Task: estimate the r²SCAN result for Ba3AlGe3 in Imm2.
Answer: mean Bader charge (Ba) 1.14 e, mean Bader charge (Al) 0.93 e and mean Bader charge (Ge) -1.45 e